Calculated properties

With HISS+SOC, we obtain for a neutral oxygen interstitial (O_{i}) in tetragonal strontium aluminum niobate (Sr2AlNbO6) (I4/m, no. 87) (calculated in a cell of 40 atoms) a calculated largest gap near EF of 5.318 eV and a calculated energy gap between occupied and unoccupied states of 5.318 eV.
Calculations on the tetragonal Cu5GaAl2(100) surface (I4/mmm, no. 139) (6.3 Å thick film) with PBEsol yield a surface energy of 1.26 J/m2.
Calculations on monoclinic YSc6InN8 (C2/m, no. 12) with HSE06 yield a calculated largest gap near EF of 1.417 eV and a calculated energy gap between occupied and unoccupied states of 1.417 eV.
Calculations on the (110) surface of ScBiSe (P4/nmm) (5.4 Å film) with r2SCAN yield a surface energy of 0.43 J/m2.